DFT results

CaAg7Zn5 [Imm2] by r2SCAN → maximum ρλ over the transport axes 12.9 ×10⁻¹⁶ Ω m²
MnAu8Ga2 [P-1] by r2SCAN → N_3d(EF) of Mn in states/(eV·Mn atom) 0.23, N_5d(EF) of Au in states/(eV·Au atom) 0.070, N_4s(EF) of Ga in states/(eV·Ga atom) 0.098, N_4p(EF) of Ga in states/(eV·Ga atom) 0.34
Ba5Mn3O12F [P6_3/m] by r2SCAN+U → number of electrons in occupied 2p states per F atom 5.8, occupied F 2p band centre relative to the VBM -3.50 eV
C10H11N3O2 [P-1] by r2SCAN+rVV10 → splitting of the top two valence bands 0.05 eV